Calculated properties

crystal & space group & case & functional & result \\
\hline
Pb2OF2 & Pnma & gap: HSE06, wavelength: 589, thickness: 500 & PBE with spin-orbit coupling, by independent particles and with the shift to HSE06's gap & electronic permittivity by independent particles with spin-orbit coupling 4.50 \\
cubic Pt$_8$B & Fm$\bar{3}$m & - & r²SCAN & density 19.80 g/cm³; energy above competing phases 54 meV/atom; cohesive energy 5.78 eV/atom; states at Fermi level 1.07 per eV per atom \\